decomposition of adsorbed CHC(CF₃)(O)O to adsorbed CF₃C(O)O and adsorbed CH on the Ir(100) surface was studied in rev-vdW-DF2 (remark: not checked against measurements), where its energy change of the surface reaction, each species adsorbed on its own equals -1.18 eV. The reaction OH* + H* → H2O(g) (recombinative desorption) at two neighbouring top atoms (Al-OH and Al-H) on H-precovered AlN(0001), reaction site excepted (H adatoms at 0.75 per surface atom, 1.00 nm² cell) was studied in r²SCAN+rVV10 (remark: not checked against measurements), where its reaction energy to the separated products equals 4.02 eV, its ΔEr to the adsorbed product state, prior to desorption equals 2.03 eV and its E_des of the gaseous product equals 1.99 eV. Within rev-vdW-DF2, CNH* → CN* + H* on Si-terminated IrSi(011) (b < a < c) with 15.3 Si nm⁻² preadsorbed (surface cell area 1.57 nm²) (remark: not checked against measurements; the surface itself rearranges; an adsorbed state may be short-lived; the layer is metastable) is found to have an energy change of the surface reaction, each species adsorbed on its own of -0.38 eV. The etch step *HfF4 + HF(g) → *HfF4-F + H (on 1 O), where F is shared with Hf (HF splitting its H-F bond) on a-HfO₂ surface, F surface density 6.7 nm⁻² (initial bond lengths at one Hf site: Hf–O 1.96, 2.03, 2.03 Å, Hf–F 2.16, 2.18, 2.25, 2.43 Å, cell area 1.19 nm²) was studied in RPBE//r²SCAN+rVV10 (remark: not checked against measurements; one patch of a glass that a learned potential made; one site of one small amorphous model; other bonds change too; the product isn't quite the equation's; the surface is metastable, as it has a lower form), where its reaction energy relative to the separated reactants equals -0.16 eV.